First-principles data

We ran r2SCAN on B2GeMo6 (P312) and found that its ΔEf is 0.21 eV per atom.

We ran PBEsol on As2Ga5Sb3 (R3m) and found that its ΔEf is -0.17 eV per atom.

We ran PET-OMAD-S (machine-learned potential) on IrSiY2 (Amm2) and found that its ΔEf is -0.89 eV per atom.

We ran rev-vdW-DF2 on Hf2S4Se2Zr (Cm) and found that its ΔEf is -1.65 eV per atom.